First-principles data

- reaction Ti(N(CH3)2)2Cl2* → Ti(CH3NCH2)(N(CH3)2)Cl2* + H* on Si-terminated C54-TiSi2(111): harmonic transition-state theory on rev-vdW-DF2 (remark: this method missed its lab check on barriers; the barrier may be too low, as DFT didn't follow the whole path) log10 of the forward rate constant in s⁻¹ (200 °C) 1.5, log10 of the forward rate constant in s⁻¹ (300 °C) 3.5, log10 of the forward rate constant in s⁻¹ (400 °C) 4.9, log10 of the backward rate constant in s⁻¹ (300 °C, per site at unit coverages) 6.8, log10 of the reaction probability per collision from the gas (300 °C) -3.4